gas-phase ligand exchange Ru(EtCp)(dmpd) + Al(CH3)3 → Ru(EtCp)(CH3) + Al(dmpd)(CH3)2, dmpd: 2,4-dimethylpentadienyl / transition-state theory with Eckart tunneling on ωB97M-V//ωB97X-D3(BJ) (remark: not checked against measurements; in ωB97M-V at 300 °C it's limited by the products' separation, so only an upper bound) / log10 P_rxn (per collision, T = 100 °C, high-pressure limit): -34.2 / log10 P_rxn (per collision, T = 200 °C, high-pressure limit): -26.5 / log10 P_rxn (per collision, T = 300 °C, high-pressure limit): -21.4 / log10 P_rxn (per collision, T = 400 °C, high-pressure limit): -17.8
first transition state in the aqueous cleavage of the Hf-O bond of HfF3-OSi(OH)3 (a cluster model of a silicate of Hf) by HF, 3 further explicit waters, etchant at 1 mol/L, a path on which the metal first binds the new group; at this point: Hf-F forms / ωB97M-V/SMD//B3LYP-D4 / bond order (Wiberg) of the Hf–O linkage to the departing fragment: 0.70 / intrinsic atomic orbital (IAO) charge on the Hf center: 1.85 e / charge of the departing O atom in the intrinsic atomic orbital basis: -0.99 e / WBI of the forming Hf–F bond: 0.10
chlorinated α-Al2O3(0001), with 5.1 terminal Cl and 5.1 bridging OH per nm² / r2SCAN ΔSCF on r2SCAN+rVV10 geometries (remark: its lab check passed, but had no case like this) / EB(O 1s) (interior site ~6 Å deep, E_vac = 0, calibrated to one experimental line): 538.12 eV
Cl-terminated Ge(111), reaction SiH3(g) + Cl* → SiH3Cl(g) (abstraction by a radical) at a surface Ge atom, lateral cell area of 1.25 nm² / r2SCAN+rVV10 (remark: this method missed its lab check on barriers) / Ea from the adsorbed state: 0.09 eV / ΔETS with reactants at infinite separation as reference: -0.05 eV
diamond (C), N at an interstitial site (Nᵢ), charge 0, spin 1/2, about C2v symmetry, nucleus: N with 3 C at 1.27 to 1.38 Å, part of the defect, 1.27 Å from the atom with the most spin / HSE06 / smallest-magnitude principal value of the ¹⁴N hyperfine tensor: -8.55 MHz / ¹⁴N HFC principal value Aii (second largest in magnitude): -10.3 MHz / largest-magnitude principal component of the nitrogen-14 hyperfine interaction: -11.4 MHz / core-polarization contribution to the ¹⁴N isotropic hyperfine coupling constant: 0.62 MHz
gaseous dmbd, dmbd: 2,3-dimethylbutadiene / PBE0-D3(BJ) / electric dipole moment: 0.00 D / highest occupied molecular orbital energy: -6.67 eV / calculated ε_LUMO − ε_HOMO: 5.83 eV / zero-point vibrational energy: 373.1 kJ/mol / molar entropy in the standard state at 298 K: 329 J/(mol K)
dissociation of adsorbed CH₃CH(CH₃)NH₂ into adsorbed CH₃CH(CH₃)NH and H on the Al/Ni-terminated NiAl(110) surface / RPBE//rev-vdW-DF2 (remark: not checked against measurements) / reaction energy at infinite separation of the adsorbed species: 0.41 eV
HfF4(100) with one added HfF4 unit, reaction Hf* + 4 F* + TMEDA(g) → HfF4(TMEDA)(g) (TMEDA = tetramethylethylenediamine) at the added Hf atom (originally bonded to 6 F), 1.52 nm² cell / r2SCAN+rVV10 (remark: not checked against measurements) / ΔE_overall per atom removed: -0.04 eV
wurtzite BeO, Sb-on-Be substitution (SbBe) / DD-RSH-CAM (remark: a further charge may be stable) / highest stable charge state: 3 e / lowest value of q among the stable charge states: -5 e
oxygen atom at a regular site near the amorphous Al₂O₃/amorphous InGa₃Zn₂O₈ interface, 3.0 Å into the amorphous Al2O3 from interface 1, total charge +1, reaction: O-H → H on another O, sought towards the channel's middle / r2SCAN (remark: one path at one site in one model; not checked against measurements) / forward activation energy: 0.61 eV / backward barrier: 0.33 eV / reaction energy: 0.29 eV
OH-terminated amorphous SiO₂ (4.1 OH nm⁻²), Si atom (in C3H9OSi; bonded to O and 2 C, and to O of the surface) of the adsorbed product of the step O-H* + SiMe3(OMe) → O-SiMe2(OMe)* + CH4, adsorbed at a surface density of 0.69 × 10¹⁴ per cm² / r2SCAN ΔSCF on r2SCAN+rVV10 geometries (remark: not checked against measurements; one small patch, and a learned potential made the glass; the surface is metastable, as it has a lower form; the product may have lower forms) / core-level Si 2p3/2 binding-energy shift (relative to Si bonded to O and 3 C in gaseous SiMe3(OMe)): 1.05 eV / initial-state part of the Si 2p3/2 shift (relative to Si bonded to O and 3 C in gaseous SiMe3(OMe)): 1.52 eV / final-state (screening) part of the Si 2p3/2 shift (relative to Si bonded to O and 3 C in gaseous SiMe3(OMe)): -0.47 eV
InGaZnO₄ in the amorphous phase, O atom (bonded to 2 Ga and 1 Zn; 3.78 Å from the defect) at interstitial H (charge -1; as a hydroxyl; nearest metals Zn at 2.3 Å, In at 2.4 Å, Zn at 2.4 Å, Zn at 2.5 Å and Zn at 2.8 Å) / r2SCAN (remark: such values missed their lab check; a learned potential made the glass; it may ionize in a larger cell; metals trap two of the electrons, and in HSE06 such forms are almost never as stable as charge +1; includes a lasting rearrangement of the glass) / ¹⁷O quadrupolar coupling constant C_Q: 4.18 MHz / quadrupole asymmetry parameter η: 0.62
breaking of the Si-O bond in a cluster model of SiO₂, Si(OSiH₃)(OH)₂-OSiH₃, by HF with H₃O⁺ participation in the aqueous phase, extra explicit H2O: 3, etchant: 1 mol/L, preassociated, mechanism: associative / LC-ωPBE-D3(BJ)/SMD//B3LYP-D4 (remark: this method missed its lab check) / ΔG(INT3, adduct) vs. separated reactants at 25 °C: 38.5 kJ/mol / relative Gibbs energy of TS4 (Si-O bond breaking, 25 °C, separated reactants set to zero): 48.0 kJ/mol / Gibbs energy ΔG of the post-reactive complex relative to the reactants at infinite separation (25 °C): 25.9 kJ/mol
orthorhombic HfO₂ (space group Pbca, antipolar), σij = 0 for all components / LDA / shortest pseudocubic lattice parameter: 4.949 Å / middle pseudocubic lattice parameter: 5.001 Å / length of the longest pseudocubic cell edge: 5.177 Å
gas-phase reaction TaF → Ta + F / a collision-limit estimate on ωB97M-V//PBE0-D3(BJ) (remark: not checked against measurements; spin-orbit coupling is treated only roughly) / common logarithm of an upper bound on the high-pressure-limit rate constant in s⁻¹ at 200 °C: -45.7 / common logarithm of an upper bound on the high-pressure-limit rate constant in s⁻¹ at 300 °C: -35.0 / common logarithm of an upper bound on the high-pressure-limit rate constant in s⁻¹ at 400 °C: -27.5
aqueous [Ti(C2H7O7P2)(OH)(H2O)3]²⁺, octahedral, singlet, ligand bound by 2 phosphoryl O, protonated at alcohol O and phosphoryl O ×3; ligand, in any protonation state: 1-hydroxyethane-1,1-diphosphonate / B3LYP-D4/C-PCM with 12 explicit outer waters / average Ti–O(phosphoryl) bond length: 1.969 Å / mean bond length ⟨Ti–OH⟩: 1.737 Å / mean Ti–O(aqua) distance: 2.075 Å / nHB donated to outer-shell waters: 10 / number of H-bonds accepted from outer-shell waters: 3
polar orthorhombic (Pca21) Hf0.5Zr0.5O2 with Ca on 6.25% of the cation sites and compensating vacancies on 3.12% of the O sites, (111) film at +2% biaxial strain, one quasi-random Hf15Zr15Ca2O62 cell, single domain, axis 1 the long one and 3 along the polarization as counted from fluorite / LDA (remark: not checked against measurements) / elastic constant C11: 320 GPa / elastic constant C22: 373 GPa / elastic constant C33: 378 GPa / elastic constant C23: 127 GPa / elastic constant C13: 106 GPa / elastic constant C12: 131 GPa
N in place of one Ti atom 5.1 Å below the Si/Ti-terminated Ti5Si3(0001) surface, N relaxes off the site / RPBE on rescaled rev-vdW-DF2 geometries (remark: the same calculation in rev-vdW-DF2 missed its lab check on pure metals) / energy change on replacing one titanium atom with nitrogen drawn from gaseous NH₃ less 3/2 H₂, the removed atom going to solid titanium: 1.28 eV
B solute at the (112̄1)[11̄00] STGB in hcp Ru, interstitial segregant, 1.19 atoms/nm² of boundary / PBEsol + Landauer transport (remark: the same calculation in r2SCAN missed its lab check on pure metals' clean boundaries; may not be converged) / change in specific resistance relative to the clean grain boundary: 0.076 fΩ m² / area-normalized resistance: 0.473 fΩ m² / electron reflection coefficient R (mean): 42.5 % / Landauer G/A: 0.8974 ×10¹⁵ S/m²
Ga₂O₃ in the amorphous phase, O atom (bonded to 3 Ga; to 4 Ga without the defect; 3.35 Å from the defect) at interstitial H (charge +1; as a hydroxyl; nearest metals Ga at 2.5 Å, Ga at 2.6 Å, Ga at 2.6 Å, Ga at 3.2 Å and Ga at 3.3 Å) / r2SCAN (remark: not checked against measurements; a learned potential made the glass; without the cell's charged background, about 0.2 eV higher per unit of positive charge; with the core hole its sign may differ) / initial-state O 1s core-level binding energy shift relative to the O average in the defect-free film: -0.16 eV / change in the atom's initial-state O 1s binding energy on introducing the defect: -0.11 eV
Ti(HF)NF* formation from Ti(NH)F₂* on N/Ti-terminated TiN(100) / optB88-vdW//rev-vdW-DF2 (remark: the same calculation in rev-vdW-DF2 missed its lab check) / ETS − EIS, with the adsorbed reactant as initial state: 2.89 eV
a 5-layer stack of WS2 in AbA CaC BcB CbC BaB stacking, sites lettered from the bottom, anions in capitals / r2SCAN+rVV10 (remark: not checked against measurements) / calculated VBM–CBM gap: 1.2 eV
gas-phase dissociation NiCp(allyl)⁻ → Ni(allyl)⁻ + Cp / ωB97M-V//ωB97X-D3(BJ) (remark: not checked against measurements) / energy change on dissociation at 0 K: 3.66 eV
gas-phase ion-pair formation e⁻ + SeMe(SMe) → Se(SMe)⁻ + CH3⁺ + e⁻ / CCSD(T)//ωB97X-D3(BJ) (remark: not checked against measurements) / thermochemical threshold at 0 K: 10.23 eV